Calculated properties

Ru2Co (P-3m1) by vdW-DF-cx → D(E) averaged from about 0.2 eV below to about 0.2 eV above EF 1.462 states/eV per atom, mean Fermi speed 3.773 10⁵ m/s, electron spin polarization in an energy window around EF -2.78 %, largest on-site spin moment 1.041 μ_B
ordered Sn0.1Ge0.7Si0.2 (R3m, no. 160), (0001) in-plane biaxial strain of -2% by GFN1-xTB (tight binding) → computed band-gap energy 0.0 eV
Ba2FeSnO6 (P4/mmm, no. 123) by PBEsol → largest on-site spin moment 2.906 μ_B
In3GaSe3S (P3m1, no. 156) by PET-OMAD-S+D3(BJ) (machine-learned potential) (remark: without LO-TO splitting) → highest Γ-point phonon frequency 282 1/cm
Sr3CdIrO6 (R-3c), +1.6% biaxial strain in the (0001) plane by MACE-MPA-0 (machine-learned potential) → cell volume per atom 15 Å³/atom
SnPbGe2 (P-4m2, no. 115), uniaxial strain ε = -3% along [001] by LDA (remark: doubtful: it includes the strain energy of another functional's geometry) → strain-induced change in total energy 1.993 meV per atom
InYAl2N4 (P-42m, no. 111) by PBEsol (remark: without LO-TO splitting) → highest Γ-point phonon frequency 657 1/cm
TlGaSeTe (P-3m1, no. 164) by LDA (VWN) → D(E) averaged from about 0.2 eV below to about 0.2 eV above EF 0.142 states/eV per atom
LaTiAl2O6 (P-3m1, no. 164) by SevenNet-0 (machine-learned potential) → E_form -2.9 eV per atom
InAlPSb (R3m, no. 160), at 3 GPa by r2SCAN → bulk modulus K 73 GPa
Hf2GeSiO8 (Cmm2, no. 35) by PBEsol → computed band-gap energy 2.8 eV
W2MoReS8 (P-6m2), +1.5% shear strain between [1-100] and [0001] by r2SCAN → computed band-gap energy 0.0 eV